First-principles data

Calculations on the Mg-Al-Sn compound Mg<sub>14</sub>AlSn (#38) with r²SCAN yield a formation energy of 0.0 eV/atom.
With r²SCAN, we obtain for the Sc-Ag-Au-Zn compound Sc<sub>2</sub>AgAu<sub>2</sub>Zn<sub>3</sub> (#115) a formation energy of -0.5 eV/atom.